Calculated properties

* the reaction CH4* → CH3* + H* on Ru(10-15) precovered with 7.4 CH3 per nm², 1.35 nm² cell: harmonic transition-state theory on RPBE//rev-vdW-DF2 log10 of the reverse rate coefficient in s⁻¹ per surface site at 300 °C, for unit coverages of the reacting species 10.7, log10(sr) at 300 °C, with sr the reactive sticking coefficient without blocking by the layer -16.0
* reaction Sc(CH3NC(CH3)NCH2)Cp2* → ScCp2* + CH3NC(CH3)NCH2* on Sc/Si-terminated ScSi(010) (axes c < a < b): harmonic transition-state theory on RPBE//rev-vdW-DF2 (remark: only an estimate, as no saddle converged) log10 of the reverse rate coefficient in s⁻¹ per surface site at 300 °C, for unit coverages of the reacting species 4.5
* elementary step SiH3Cl* → SiH2Cl* + H* on the Si-precovered (7.6 per nm²) Si-terminated IrSi(011) surface, axes b < a < c, surface cell area 1.57 nm²: harmonic transition-state theory on RPBE//rev-vdW-DF2 log10 of the reverse rate coefficient in s⁻¹ per surface site at 300 °C, for unit coverages of the reacting species 1.3, log10 γ at 300 °C, γ = reaction probability per gas-surface collision -8.0
* N2H4* → NH2NH* + H* on Mo(321) already carrying 2.7 × 10¹⁴ CH2CHCH2/cm², surface cell area 1.11 nm²: harmonic transition-state theory on rev-vdW-DF2 (remark: this method missed its lab check on clean surfaces' barriers) log10 of the reverse rate coefficient in s⁻¹ per surface site at 300 °C, for unit coverages of the reacting species 0.7
* SiHI2* dissociation into SiI2* and H* on Si-terminated Mo3Si(110) with 4.4 preadsorbed Cl atoms per nm², surface cell area 1.35 nm²: harmonic transition-state theory on optB88-vdW//rev-vdW-DF2 (remark: the same calculation in rev-vdW-DF2 missed its lab check on clean surfaces' barriers) log10 of the reverse rate coefficient in s⁻¹ per surface site at 300 °C, for unit coverages of the reacting species 11.1
* reaction Cl2* → 2 Cl* on Si-terminated NiSi2(111): harmonic transition-state theory on RPBE//rev-vdW-DF2 (remark: no saddle, as the path falls straight to the products; a reactant or product has no intact minimum) log10 of the reverse rate coefficient in s⁻¹ per surface site at 300 °C, for unit coverages of the reacting species -21.2
* surface reaction SiH2F2_ads → SiHF2_ads + H_ads on single-crystal Ir(100): harmonic transition-state theory on optB88-vdW//rev-vdW-DF2 (remark: the same calculation in rev-vdW-DF2 missed its lab check on barriers; it probably has a faster way to split; no saddle, as the path falls straight to the products; a reactant or product has no intact minimum) log10 of the reverse rate coefficient in s⁻¹ per surface site at 300 °C, for unit coverages of the reacting species -1.4
* scission of surface-bound Rh(CH2CHCH2)2(CH2CHCH) into surface-bound Rh(CH2CHCH2)2 and CH2CHCH on Rh(100): harmonic transition-state theory on RPBE//rev-vdW-DF2 (remark: the path may not begin at the reactant's pose) log10 of the reverse rate coefficient in s⁻¹ per surface site at 300 °C, for unit coverages of the reacting species 7.5
* SiH3Cl* dissociation to SiH3* + Cl* on the (112) face of Si-terminated tetragonal MoSi2 carrying 1.8 C6H6 per nm², surface cell area 1.65 nm²: harmonic transition-state theory on rev-vdW-DF2 (remark: this method missed its lab check on clean surfaces' barriers; an adsorbed state may be short-lived) log10 of the reverse rate coefficient in s⁻¹ per surface site at 300 °C, for unit coverages of the reacting species -0.3
* reaction Cu(P(CH3)3)(Cp)* → Cu(Cp)* + P(CH3)3* on Cu(111): harmonic transition-state theory on RPBE//rev-vdW-DF2 log10 of the reverse rate coefficient in s⁻¹ per surface site at 300 °C, for unit coverages of the reacting species 2.8, log10 γ at 300 °C, γ = reaction probability per gas-surface collision -11.4
* the reaction C2H2* → CHC* + H* on Ru/Si-terminated CsCl-type RuSi(110) precovered with 14.4 Si per nm², 0.97 nm² cell: harmonic transition-state theory on r2SCAN+rVV10//rev-vdW-DF2 (remark: the same calculation in rev-vdW-DF2 missed its lab check on clean surfaces' barriers; an adsorbed state may be short-lived; the surface itself rearranges; the barrier may be too high, as the path starts above the reactants' lowest state; the barrier may be too low, as DFT didn't follow the whole path) log10 of the reverse rate coefficient in s⁻¹ per surface site at 300 °C, for unit coverages of the reacting species 3.9
* the reaction SiH3N(C(CH3)(NCH(CH3)2))(CH(CH3)2)* → iPr-amd* + SiH3* on Co/Si-terminated CoSi2(110), iPr-amd: N,N'-diisopropylacetamidinate: harmonic transition-state theory on optB88-vdW//rev-vdW-DF2 (remark: the same calculation in rev-vdW-DF2 missed its lab check on barriers; the path may rise further; it probably has a faster way to split; only an estimate, as no saddle converged) log10 of the reverse rate coefficient in s⁻¹ per surface site at 300 °C, for unit coverages of the reacting species -2.1, log10 γ at 300 °C, γ = reaction probability per gas-surface collision -0.9
* the reaction Si2H6* → 2 SiH3* on Ni/Si-terminated NiSi(111) precovered with 1.9 dmap per nm², 1.54 nm² cell, dmap: 1-dimethylamino-2-propoxide: harmonic transition-state theory on rev-vdW-DF2 (remark: this method missed its lab check on clean surfaces' barriers; the layer has a lower arrangement that the search missed) log10 of the reverse rate coefficient in s⁻¹ per surface site at 300 °C, for unit coverages of the reacting species -4.2, log10(sr) at 300 °C, with sr the reactive sticking coefficient without blocking by the layer -5.3
* AlH(CH3)2* → AlH(CH3)* + CH3* on PF3-precovered (3.0 nm⁻²) Al/Rh-terminated RhAl(110), surface cell area 1.01 nm²: harmonic transition-state theory on RPBE//rev-vdW-DF2 (remark: a bond is so stretched that an adsorbate may be little more than its pieces; the layer rearranges into a higher form than its reference, and a lower one may exist) log10 of the reverse rate coefficient in s⁻¹ per surface site at 300 °C, for unit coverages of the reacting species 4.6
* SiH3Cl* → SiH3* + Cl* on Co/Si-terminated CoSi(100) with 0.6 iPr-dad per nm², 1.56 nm² cell, iPr-dad: 1,4-diisopropyl-1,4-diazabutadiene: harmonic transition-state theory on r2SCAN+rVV10//rev-vdW-DF2 (remark: the same calculation in rev-vdW-DF2 missed its lab check on clean surfaces' barriers; the energy of spin polarization is rev-vdW-DF2's; the slab's lower magnetic state isn't used) log10 of the reverse rate coefficient in s⁻¹ per surface site at 300 °C, for unit coverages of the reacting species 7.0
* reaction Al(CH3)2(Cp)* → Al(CH3)(Cp)* + CH3* on Al-terminated Ni2Al3(10-11): harmonic transition-state theory on r2SCAN+rVV10//rev-vdW-DF2 (remark: the same calculation in rev-vdW-DF2 missed its lab check on barriers) log10 of the reverse rate coefficient in s⁻¹ per surface site at 300 °C, for unit coverages of the reacting species 7.0, log10 γ at 300 °C, γ = reaction probability per gas-surface collision 0.0
* reaction Hf(N(CH3)2)3(Cp)* → Hf(N(CH3)2)3* + (Cp)* on Si-terminated HfSi(210) (axes b < c < a): harmonic transition-state theory on RPBE//rev-vdW-DF2 (remark: DFT didn't follow the whole path) log10 of the reverse rate coefficient in s⁻¹ per surface site at 300 °C, for unit coverages of the reacting species -4.0, log10 γ at 300 °C, γ = reaction probability per gas-surface collision -18.6
* Ta(CH3)3(NH3)Cl2* → Ta(CH3)3(NH2)Cl2* + H* on the N-terminated ε-TaN(10-11) surface: harmonic transition-state theory on rev-vdW-DF2 (remark: this method missed its lab check on barriers; a bond is so stretched that an adsorbate may be little more than its pieces; a pose with a barely broken bond is lower; the barrier may be far too high, as the path may not begin at the reactant's lowest pose; only an estimate, as no saddle converged; further bonds break past the saddle) log10 of the reverse rate coefficient in s⁻¹ per surface site at 300 °C, for unit coverages of the reacting species -2.6
* the reaction Mo(NH3)(CO)4* → Mo(NH2)(CO)4* + H* on Mo/N-terminated β-Mo2N(001): harmonic transition-state theory on rev-vdW-DF2 (remark: this method missed its lab check on barriers; a ligand is bound by another atom than usual) log10 of the reverse rate coefficient in s⁻¹ per surface site at 300 °C, for unit coverages of the reacting species -1.4
* Al(CH3CH(CH2)CH3)(EtCp)* → Al(EtCp)* + CH3CH(CH2)CH3* at the Al/Ru-terminated RuAl(110) surface: harmonic transition-state theory on optB88-vdW//rev-vdW-DF2 (remark: the same calculation in rev-vdW-DF2 missed its lab check on barriers) log10 of the reverse rate coefficient in s⁻¹ per surface site at 300 °C, for unit coverages of the reacting species 6.8
* the reaction SiH3Cl* → SiH2Cl* + H* on Si-terminated NbSi2(10-12) precovered with 16.3 F per nm², 1.53 nm² cell: harmonic transition-state theory on r2SCAN+rVV10//rev-vdW-DF2 (remark: the same calculation in rev-vdW-DF2 missed its lab check on clean surfaces' barriers; the surface itself rearranges; an adsorbed state may be short-lived; the layer rearranges into a higher form than its reference, and a lower one may exist; the layer has a lower arrangement that the search missed; the layer rearranges into a lower form than its reference; may include a further rebuilding of the surface; only an estimate, as no saddle converged; may be too fast, as any rise to the separated fragments isn't counted) log10 of the reverse rate coefficient in s⁻¹ per surface site at 300 °C, for unit coverages of the reacting species 11.1
* scission of surface-bound Pt(CH3)2(CO)2 into surface-bound Pt(CH3)(CO)2 and CH3 on Pt(111): harmonic transition-state theory on RPBE//rev-vdW-DF2 (remark: a ligand is bound by another atom than usual) log10 of the reverse rate coefficient in s⁻¹ per surface site at 300 °C, for unit coverages of the reacting species 2.3